| Formula | Space group | Method | Result |
|---|---|---|---|
| LiSeF5 | Cc | r²SCAN | volume 14 Å³ per atom |
| triclinic C18H20N8NiO2 | No. 2 | r²SCAN+rVV10 shifted to the HSE06 gap | onset of direct absorption at 1 per μm 4.86 eV; calculated onset above band gap 1.26 eV; onset of direct absorption at 10 per μm 5.12 eV; direct absorption at 589 nm 0.00 per μm; efficiency of an ideal solar cell 0.5 μm thick by direct absorption 0.0 % |
| trigonal K3CaMg2H9 | No. 164 | r²SCAN | electrons per atom (filled shells, K 3p) 6.0; band centre from the valence band top (filled shells, K 3p) -12.75 eV; electrons per atom (filled shells, H 1s) 1.6; band centre from the valence band top (filled shells, H 1s) -1.34 eV |
| La4IrGa3 | Pmm2 | r²SCAN | density 7.40 g/cm³ |
| orthorhombic La3PtSe2 | No. 71 | r²SCAN+rVV10 | mean interband ε2 from 800 to 2500 nm 11 |
| triclinic SrMoON2 | No. 1 | HSE06 | calculated least direct gap 1.75 eV; calculated band gap with spin-orbit coupling 1.74 eV |
| hexagonal Y3IrPt2In3 | No. 189 | r²SCAN | states at Fermi level with spin-orbit coupling 0.71 per eV per atom |
| orthorhombic Pd8Al2Ge | No. 71 | r²SCAN | states at the Fermi level 0.36 per eV per atom |
| Nb4Ir5Ga | Pmmm | r²SCAN | mean Bader basin volume (Nb) 12.5 Å³; mean Bader basin volume (Ir) 18.8 Å³; mean Bader basin volume (Ga) 11.6 Å³ |
| orthorhombic BaPt5Ga3 | No. 63 | r²SCAN | volume 19 Å³ per atom |
| hexagonal W2MoTe2S4 | No. 187 | r²SCAN+rVV10 | energy above hull 87 meV/atom; cohesive energy 5.08 eV/atom; density 7.46 g/cm³; formation energy with spin-orbit coupling -0.606 eV/atom |
| orthorhombic La6SnS4 | No. 63 | HSE06 | sizes of the largest moments within atomic spheres (La) 0.12 μB |
| triclinic C6H8F5NS | No. 2 | r²SCAN+rVV10 shifted to the HSE06 gap | refractive index at long wavelengths 1.64; electronic permittivity 2.68; refractive index at 589 nm 1.66; birefringence at long wavelengths 0.256; birefringence at 589 nm 0.278; Abbe number 34 |
| Ca3AgC | P-1 | HSE06 | calculated band gap 0.0 eV |
| trigonal TiNb3Ga2C2 | No. 156 | r²SCAN | elastic constant (C11) 319 GPa; elastic constant (C12) 104 GPa; elastic constant (C13) 120 GPa; elastic constant (C33) 295 GPa; elastic constant (C44) 131 GPa; elastic constant (C14) 4.0 GPa |
| monoclinic CuGaTe4Cl4 | No. 14 | r²SCAN+rVV10 | band centre from the valence band top (filled shells, Te 5s) -11.46 eV; electrons per atom (filled shells, Te 5p) 4.0; band centre from the valence band top (filled shells, Te 5p) -3.16 eV; electrons per atom (filled shells, Cl 3p) 5.4; band centre from the valence band top (filled shells, Cl 3p) -3.70 eV |